Calculated properties

Task: estimate the DFT-PBE result for CdPdHf4 [C2/m, #12].
Answer: volume 20.8 Å³/atom